| crystal | system | functional | remark | energy of the transition state less that on the clean surface, both relative to the gas [eV] |
|---|---|---|---|---|
| TiI4(ads) → TiI3(ads) + I(ads) on Al-terminated Al3Ti(110), CH3CH(CH2)CH3-precovered at 3.6 nm⁻² | lateral cell area: 1.4 nm² | optB88-vdW//rev-vdW-DF2 | the same calculation in rev-vdW-DF2 missed its lab check on clean surfaces' barriers; it binds differently on the clean surface | 2.25 |